We ran RPBE on Mn solute at the Σ7(321)[$\bar{1}$11] STGB of fcc Cu (solute concentration at the boundary of 1 atom/0.96 nm²) (remark: the same calculation in r2SCAN missed its lab check) and found that its segregation energy from a substitutional site in bulk Cu (negative if bound) (most stable site) is -0.24 eV.